First-principles data

complex of added H and an N dangling bond (two Si nearest neighbors) in the vicinity of the Si2N2O/Si(001) interface, within non-crystalline Si2N2O, 0.4 Å from interface no. 1
functional: HSE06
remark: one site in one model; a lower structure may be missing; not checked against measurements
binding energy (positive if bound) relative to interstitial H 4.5 Å into the amorphous Si2N2O (Fermi level at the VBM of Si): -1.16 eV
binding energy (positive if bound) relative to interstitial H 4.5 Å into the amorphous Si2N2O (Fermi level at mid-gap of Si): -0.03 eV